formula & system & functional & remark & intensity-weighted centroid of the harmonic frequencies [cm^-1] \\
\hline
Si(100)-(2×1) with the dangling bond of each dimer atom saturated by H & band of the Si-H stretch of SiH bonded to three Si (4 modes per cell) at the reacting site after the step Si-H* + MoCl5 → Si-MoCl4* + HCl, 1.2 nm² surface cell & GGA-PBEsol & the product may have lower forms & 2108 \\